We ran HISS on an O vacancy close to the SiO₂/Si₀.₅Ge₀.₅(001) interface, with unstrained Si₀.₅Ge₀.₅ (3.1 Å from interface 1 in a-SiO₂, coordinated by 2 Si) (remark: one site in one model; one charge is only metastable; not converged with the cell's size; the same calculation in HSE06 missed its lab check) and found that its (+2/+1) charge transition level above the VBM of Si₀.₅Ge₀.₅ is -0.52 eV and its (+2/0) charge transition level above the VBM of Si₀.₅Ge₀.₅ is -1.52 eV.